As₂In₅PSb₂ (Imm2) by HSE06 hybrid DFT -> theoretical Eg (direct) 0.277 eV